Simulation summary

An ultrathin sheet of SSeZr (No. 156) (1 monolayer) was studied in PBE+D3(BJ), where its average nearest-neighbor distance equals 2.604 angstrom, its thickness between the outermost atoms equals 3.047 angstrom and its a equals 3.704 angstrom.
Within PBEsol, a (101) film of TiSb2 (about 11 Å thick, with Pb for the outermost Sb) is found to have an average nearest-neighbor distance of 2.779 angstrom, a thickness between the outermost atoms of 9.499 angstrom and a distance from a substituent to the closest unsubstituted atom of the slab of 2.841 angstrom.
a HgSeTeZn(11-20) slab (No. 156) (d_slab = 12.9 Å) was studied in r²SCAN, where its average nearest-neighbor distance equals 2.528 angstrom, its film thickness (nucleus to nucleus) equals 11.23 angstrom and its shortest interatomic contact equals 2.374 angstrom.
Within r²SCAN, the (010) facet of indium gallium aluminum phosphide (InGaAlP3) (No. 8) (d_slab = 3.9 Å) is found to have an average nearest-neighbor distance of 2.321 angstrom, a film thickness (nucleus to nucleus) of 2.392 angstrom and a shortest interatomic contact of 2.278 angstrom.
Within PBEsol, an ordered Ga0.25Al0.75N(100) slab (No. 31) (d_slab = 4.7 Å) is found to have an average nearest-neighbor distance of 1.833 angstrom, a film thickness (nucleus to nucleus) of 3.247 angstrom and a shortest interatomic contact of 1.797 angstrom.
A slab cut parallel to the (110) plane of PdSn4 intermetallic (approx. thickness 8 Å, Al instead of the outermost Sn) was studied in PBEsol, where its average nearest-neighbor distance equals 2.671 angstrom, its thickness between the outermost atoms equals 6.983 angstrom and its distance from a substituent to the closest unsubstituted atom of the slab equals 2.526 angstrom.
an ordered Mg0.2Hg0.8S(100) slab (No. 119) (d_slab = 8.3 Å) was studied in PBEsol, where its average nearest-neighbor distance equals 2.459 angstrom, its film thickness (nucleus to nucleus) equals 6.744 angstrom and its shortest interatomic contact equals 2.390 angstrom.
The (001) surface of Ta2NbC3 (I4/mmm) (13.5 Å film) was studied in PBE, where its average nearest-neighbor distance equals 2.185 angstrom, its film thickness (nucleus to nucleus) equals 11.35 angstrom and its shortest interatomic contact equals 2.078 angstrom.
Within r²SCAN, the (100) surface of rutile SnO2 (P42/mnm) (12.1 Å film) is found to have an average nearest-neighbor distance of 2.039 angstrom, a film thickness (nucleus to nucleus) of 11.67 angstrom and a shortest interatomic contact of 2.004 angstrom.
An ultrathin sheet of tin monoxide (No. 31) (3L) was studied in r2SCAN+D3(BJ), where its average nearest-neighbor distance equals 2.122 angstrom, its thickness between the outermost atoms equals 14.26 angstrom and its mean interlayer spacing ⟨d⟩ equals 5.805 angstrom.
Within PBEsol, the (11-20) facet of zirconium tantalum carbide (ZrTaC2) (No. 166) (d_slab = 4.8 Å) is found to have an average nearest-neighbor distance of 2.178 angstrom, a film thickness (nucleus to nucleus) of 3.179 angstrom and a shortest interatomic contact of 2.140 angstrom.
Within PBE, a slab cut parallel to the (001) plane of scandium antimonide (approx. thickness 12 Å, Y instead of the outermost Sc) is found to have an average nearest-neighbor distance of 2.956 angstrom, a thickness between the outermost atoms of 9.438 angstrom and a distance from a substituent to the closest unsubstituted atom of the slab of 2.962 angstrom.
an ordered Sn0.5Ge0.5O2(010) slab (No. 18) (d_slab = 5.1 Å) was studied in PBE, where its average nearest-neighbor distance equals 1.894 angstrom, its film thickness (nucleus to nucleus) equals 4.302 angstrom and its shortest interatomic contact equals 1.807 angstrom.
a 9R lithium(11-20) slab (d_slab = 4.6 Å) was studied in PBEsol, where its average nearest-neighbor distance equals 2.968 angstrom, its film thickness (nucleus to nucleus) equals 3.168 angstrom and its shortest interatomic contact equals 2.968 angstrom.
Within r²SCAN, the (110) surface of LiSi2N3 (Cmc21) (9.2 Å film) is found to have an average nearest-neighbor distance of 1.736 angstrom, a film thickness (nucleus to nucleus) of 7.828 angstrom and a shortest interatomic contact of 1.633 angstrom.
Within PBE+D3(BJ), a sheet of W3MoS8 (Cm) (1 layer) is found to have an average nearest-neighbor distance of 2.408 angstrom, a thickness between the outermost atoms of 3.148 angstrom and an a of 6.316 angstrom.